Computed values

Q: What does r2SCAN give for an Ir dopant on a Sn site in chalcopyrite ZnSnAs2 (10% Ir doping)?
A: The lattice constant a is 5.835 Å, the lattice constant c is 11.71 Å, the mean distance from the doped site to its 4 nearest neighbours is 2.375 Å and the change in volume per atom is -1.415 %.